Simulation summary

Q: What does r2SCAN+U+rVV10 give for C12H20CoN2O12 in P-1?
A: The single-crystal elastic constant C24 is -12.0 GPa, the single-crystal elastic constant C25 is 1.8 GPa, the single-crystal elastic constant C26 is -12.6 GPa, the single-crystal elastic constant C34 is -4.9 GPa, the single-crystal elastic constant C35 is -2.4 GPa and the single-crystal elastic constant C36 is -6.2 GPa.

Task: estimate the r2SCAN+U+rVV10 result for WICl3 in C2/c.
Answer: V/N 28.4 Å^3/atom

Q: What does r²SCAN give for ZnNiTb in P-62m?
A: The V/N is 17.6 Å^3/atom.

Q: What does r²SCAN give for Au2Pd5Mo in I4/mmm?
A: The magnitude of m_s(Mo) with SOC is 0.89 μ_B.

Q: What does r2SCAN+U give for Fe21O23 in P1?
A: The net magnetization is 0.00 μB/atom.

Q: What does r2SCAN+rVV10 give for UPt3Cs2S6 in Fmmm?
A: The occupied U 5f band center relative to the valence band maximum is -0.82 eV, the S 3p electron count per atom (filled states) is 4.6 and the occupied S 3p band center relative to the valence band maximum is -3.64 eV.

Task: estimate the r2SCAN+rVV10 result for ThCs2I4Br2 in C2/m.
Answer: EFG V_zz (Br) 5.80 ×10²¹ V/m², η of the EFG at Br 0.86, Br quadrupolar coupling magnitude 43.3 MHz and highest zero-field quadrupole resonance frequency of the Br nuclei 24.2 MHz

Task: estimate the r²SCAN result for Mo3Zn2K2O12 in P2_1/c.
Answer: V/N 16.1 Å^3/atom

Q: What does r2SCAN+rVV10 give for ZnAgCsCl4 in P2_1/m?
A: The Cs 5p electron count per atom (filled states) is 6.0, the occupied Cs 5p band center relative to the valence band maximum is -6.94 eV, the Ag 4d electron count per atom (filled states) is 9.9, the occupied Ag 4d band center relative to the valence band maximum is -1.50 eV, the Zn 3d electron count per atom (filled states) is 10 and the occupied Zn 3d band center relative to the valence band maximum is -5.77 eV.

Task: estimate the r2SCAN shifted to the HSE06 gap + SOC result for TlHgRbTe in F-43m.
Answer: refractive index extrapolated to infinite wavelength 3.33, ion-clamped dielectric constant 11.1, n at 589 nm 4.12, absorption threshold for vertical transitions at α = 1 μm⁻¹ 1.20 eV, computed absorption threshold measured from the band-gap energy 0.00 eV and absorption threshold for vertical transitions at α = 10 μm⁻¹ 1.66 eV

Task: estimate the r²SCAN result for PtMg11La in C2/m.
Answer: lanthanum 5d density of states at the Fermi energy per eV per lanthanum atom 1.65, lanthanum 4f density of states at the Fermi energy per eV per lanthanum atom 0.10 and platinum 5d density of states at the Fermi energy per eV per platinum atom 0.21

Q: What does r²SCAN give for CuRh(SO4)2 in C2/m?
A: The EFG V_zz (S) is -1.19 ×10²¹ V/m², the η of the EFG at S is 0.14, the S quadrupolar coupling magnitude is 1.99 MHz and the highest zero-field quadrupole resonance frequency of the S nuclei is 0.998 MHz.

Task: estimate the r²SCAN result for Cu2O(AsO4) in Pc.
Answer: single-crystal elastic constant C44 31.7 GPa, single-crystal elastic constant C55 38.1 GPa, single-crystal elastic constant C66 38.0 GPa, single-crystal elastic constant C15 -1.3 GPa, single-crystal elastic constant C25 1.8 GPa and single-crystal elastic constant C35 2.2 GPa

Q: What does r²SCAN give for Cu3Sc in Pmmn?
A: The scandium 3d density of states at the Fermi energy per eV per scandium atom is 0.73 and the copper 3d density of states at the Fermi energy per eV per copper atom is 0.084.

Q: What does r²SCAN give for OsSbAs in Pmn2_1?
A: The electron band mass is 0.75 m₀.

Q: What does r²SCAN give for Ta4SiC2 in Cmcm?
A: The ratio of absorption cross-section to particle volume for a small sphere suspended in water at wavelengths of 400 to 700 nm is 13 μm²/μm³ and the ratio of absorption cross-section to particle volume for a small sphere suspended in water at wavelengths of 700 to 1350 nm is 4.2 μm²/μm³.